GGA-PBEsol predicts that the (10-10) surface of RhCo (P63/mmc) (9.0 Å film) has a surface energy γ of 2.41 J/m².